Computed values

Within optB86b-vdW, a bilayer of H-WSTe (Te-W-S from the bottom) on WSe2 in AbA BcB stacking (stacking notation starts at the bottom, capitals mark anions, common in-plane lattice imposed on the layers) (remark: not checked against measurements) is found to have an electrostatic potential jump from the vacuum below to the vacuum above of -1342.0 mV, a rigid-layer shear (C) mode frequency of 13.0 cm⁻¹ and an ω<sub>LBM</sub> (rigid layers) of 24.5 cm⁻¹. A surface Ga atom (bonded to 4 O, and to N of the adsorbate; 2.3 Å below the adsorbate-free surface's top heavy atom) beside intact adsorbed NH3 on a-InGaZnO<sub>4</sub> functionalized with OH at 6.9 groups/nm² (coverage = 0.86/nm2) was studied in HSE06 ΔSCF on r2SCAN+rVV10 geometries (remark: its lab check passed, but had no case like this; one small patch, and a learned potential made the glass; the surface is metastable, as it has a lower form; its calibration, in a metal, may not carry over), where its BE(Ga 2p3/2) relative to E<sub>vac</sub> of the surface prior to adsorption (single-line experimental calibration) equals 1122.39 eV. Within r2SCAN+rVV10//rev-vdW-DF2, breakdown of CNH<sub>2</sub> already adsorbed on Si-terminated NiSi<sub>2</sub>(111) into NH<sub>2</sub>* and adsorbed C (remark: not checked against measurements) is found to have a reaction energy relative to isolated adsorbed species, without coadsorbate interactions of -0.05 eV. Cl2 adsorbed on bare monoclinic ZrO2(-111) (coverage 0.75 per nm², intact) was studied in ωB97M-V//r2SCAN+rVV10 (remark: not checked against measurements; at best metastable, as a reacted form is lower in r2SCAN+rVV10), where its electronic adsorption energy ΔE<sub>ads</sub>, exothermic negative equals -0.48 eV. A C atom (bonded to 2 H, C and Ga; one of 3 alike) of gaseous triethylgallium (GaEt3) (isolated molecule) was studied in RPBE ΔSCF on r2SCAN+rVV10 geometries (remark: its lab check passed, but lacked some of these elements), where its C 1s ionization potential (IP, relative to vacuum, aligned to one experimental line) equals 289.45 eV and its C 1s binding energy shift relative to C bonded to 4 H in gas-phase CH<sub>4</sub> equals -1.39 eV. substitutional C on the Se sublattice next to an adjacent V_Se in the same Se sublayer of unsupported monolayer 2H-WSe<sub>2</sub> was studied in HSE06 hybrid DFT (remark: a lower bound, as the guest's own compounds aren't counted; not checked against measurements), where its E<sub>f</sub>(q=0) under W-rich conditions with graphite as the C reference equals 4.32 eV and its E<sub>f</sub>(q=0) under Se-rich conditions with graphite as the C reference equals 6.26 eV. Within B3LYP-D4/C-PCM, the fourth transition state in the aqueous cleavage of the Si-N bond of Si(NH2)2F-NHSiH3 (a cluster model of silicon nitride) by acid hydrolysis with H3O⁺ (4 further explicit waters, etchant at 1 mol/L, associative path; at this point: Si-N breaks) is found to have a distance between the central Si and the leaving N of 3.377 Å and an unsigned wavenumber of the imaginary mode of 43 cm⁻¹. The reaction MoO2(acac)2 → C10H13MoO6* + H* (by C-H scission; MoO2(acac)2 = bis(acetylacetonato)dioxomolybdenum) at a full inhibitor layer of acetic acid (bound by AcOH → C2H3O* + O* + ½ H2; 3.9 per nm²), less one molecule per cell, on Mo(110) (clean surface) (supercell area 1.54 nm², p<sub>gas</sub> = 10 Pa) was studied in transition-state theory on optB88-vdW//r2SCAN+rVV10 (remark: not checked against measurements; assumes that the H is carried off; no path to this product was searched; with estimated vibrations), where its log₁₀ of the net reaction rate per surface site (s⁻¹) at 150 °C, side reactions ignored equals 0.4, its log₁₀ of the net reaction rate per surface site (s⁻¹) at 250 °C, side reactions ignored equals 2.8 and its log₁₀ of the net reaction rate per surface site (s⁻¹) at 350 °C, side reactions ignored equals 3.9.